Calculations on FeLa3O6 (Cmc21) with hybrid DFT (HSE06) yield a maximum absolute site-projected moment within Fe spheres of 3.77 μB and a maximum absolute site-projected moment within O spheres of 0.20 μB.
With hybrid DFT (HSE06), we obtain for Na4O8Pd3Rh (C2/m) a maximum absolute site-projected moment within Rh spheres of 0.58 μB.